DFT results

Crystal & Symmetry & Case & Functional & Remark & Result \\
\hline
OsIrSe4 & P2/m & at 2 GPa & optB88-vdW & - & average DOS within approximately ±0.2 eV of the Fermi level 0.968 states/eV per atom \\
fcc Ir & Fm-3m & - & LDA & - & average DOS within approximately ±0.2 eV of the Fermi level 0.902 states/eV per atom; mean Fermi speed 7.995 10⁵ m/s \\
Ge1 Si1 W1 & I4mm & external pressure of 12 GPa & PBEsol & - & average DOS within approximately ±0.2 eV of the Fermi level 0.131 states/eV per atom \\
CdSbSnBr & Pmmn & - & vdW-DF-cx & - & average DOS within approximately ±0.2 eV of the Fermi level 0.267 states/eV per atom \\
C1 Ge1 Si1 Sn1 & P3m1 & - & r2SCAN & - & average DOS within approximately ±0.2 eV of the Fermi level 0.193 states/eV per atom \\
Hf2 Se4 Te2 Zr1 & C2/m & (100) plane strained biaxially by +1.2% & PBEsol & doubtful & average DOS within approximately ±0.2 eV of the Fermi level 0.174 states/eV per atom \\
Ir1 Te2 & C2/m & (001) plane strained biaxially by -1% & PBEsol & - & average DOS within approximately ±0.2 eV of the Fermi level 0.201 states/eV per atom; strain energy E$_s$ 2.972 meV/atom; average in-plane stress (tensile positive) -2.002 GPa \\
Ag1 As1 Sn1 & P4$_2$/mmc & - & LDA & - & average DOS within approximately ±0.2 eV of the Fermi level 0.301 states/eV per atom \\
TaAl & Cmmm & - & LDA & - & average DOS within approximately ±0.2 eV of the Fermi level 0.351 states/eV per atom; mean Fermi speed 5.742 10⁵ m/s \\
Ag2 Pd1 Sn1 & Pm & (001) plane strained biaxially by +1% & PBE+SOC & - & average DOS within approximately ±0.2 eV of the Fermi level 0.395 states/eV per atom \\
MnSi2 & I4/mmm & - & LDA & - & average DOS within approximately ±0.2 eV of the Fermi level 0.356 states/eV per atom; mean Fermi speed 3.774 10⁵ m/s; spin polarisation near the Fermi level 49.58 %; largest local magnetic moment (spin contribution) 0.892 μB; energy difference ΔE with respect to the I4/mcm phase -46.17 meV/atom; shear modulus (VRH average) 135.1 GPa \\
Ge2 Ni1 Pt1 & Pmc2$_1$ & (001) biaxial strain, ε$_∥$ = +2.4%, ε$_⊥$ = 0 & PBE & - & average DOS within approximately ±0.2 eV of the Fermi level 0.358 states/eV per atom; strain energy E$_s$ 13.98 meV/atom; average in-plane stress (tensile positive) 5.883 GPa \\
HfZrC2 & P4/mmm & -3.6% uniaxial strain along [001] & PBEsol & - & average DOS within approximately ±0.2 eV of the Fermi level 0.133 states/eV per atom; strain energy E$_s$ 27.68 meV/atom; stress along the uniaxial loading direction (positive for tension) -20.84 GPa \\
Fe1 O6 Sr2 Ti1 & P4/mmm & in the Sr$_2$RuFeO$_6$ lattice & rVV10 & - & average DOS within approximately ±0.2 eV of the Fermi level 0.210 states/eV per atom; spin polarisation near the Fermi level -55.37 %; largest local magnetic moment (spin contribution) 2.713 μB \\
A-site-ordered perovskite BaLaCo$_2$O$_6$ & P4/mmm & [001], [110] shear strain component = +4.5% & PBE & - & average DOS within approximately ±0.2 eV of the Fermi level 0.823 states/eV per atom; spin polarisation near the Fermi level -75.60 %; largest local magnetic moment (spin contribution) 1.711 μB; strain energy E$_s$ 7.318 meV/atom; shear component of the stress tensor 4.442 GPa \\
β-Sn & I4$_1$/amd & - & vdW-DF-cx & - & average DOS within approximately ±0.2 eV of the Fermi level 0.482 states/eV per atom; mean Fermi speed 12.75 10⁵ m/s \\
MgAgZn2 & Fm-3m & - & PBEsol & - & average DOS within approximately ±0.2 eV of the Fermi level 0.241 states/eV per atom; mean Fermi speed 12.68 10⁵ m/s \\
BaPbNb2O6 & P4/mmm & on the lattice of BaPbTi2O6 & r2SCAN & doubtful & average DOS within approximately ±0.2 eV of the Fermi level 0.261 states/eV per atom \\
Au2 Hg1 Sn1 Te4 & I$\bar{4}$2m & external pressure of 1 GPa & PBEsol & - & average DOS within approximately ±0.2 eV of the Fermi level 0.143 states/eV per atom \\
Ge4 Pb1 Si3 & P3m1 & - & PBE & - & average DOS within approximately ±0.2 eV of the Fermi level 0.155 states/eV per atom \\
NbW3Mo2 & Amm2 & +1.5% uniaxial strain along [010] & r2SCAN & - & average DOS within approximately ±0.2 eV of the Fermi level 0.410 states/eV per atom; strain energy E$_s$ 3.674 meV/atom; stress along the uniaxial loading direction (positive for tension) 4.996 GPa \\
B1 Li1 & P6$_3$/mmc & - & LDA+SOC & - & average DOS within approximately ±0.2 eV of the Fermi level 0.150 states/eV per atom; mean Fermi speed 5.795 10⁵ m/s \\
B1 CeS & - & - & PBE & doubtful & average DOS within approximately ±0.2 eV of the Fermi level 2.135 states/eV per atom \\
Au1 Mg3 & P6$_3$/mmc & (0001) plane strained biaxially by -0.8% & PBEsol & - & average DOS within approximately ±0.2 eV of the Fermi level 0.298 states/eV per atom; strain energy E$_s$ 1.326 meV/atom; average in-plane stress (tensile positive) -1.284 GPa \\